Simulation summary

1. bare α-Al2O3(0001), surface Al atom (bonded to 6 O; 0.7 Å below the adsorbate-free surface's top heavy atom) beside the adsorbed product of the step Hf(NEtMe)4 → Hf(NEtMe)3* + NEtMe*, coverage 0.73 per nm²: r²SCAN ΔSCF on r²SCAN+rVV10 geometries (remark: its lab check passed, but had no case like this; the product may have lower forms) Al 2p3/2 relative binding energy (substrate line set to zero) -0.12 eV, initial-state term of ΔEB(Al 2p3/2) relative to the substrate line -0.18 eV, Al 2p3/2 final-state shift vs. the substrate line 0.06 eV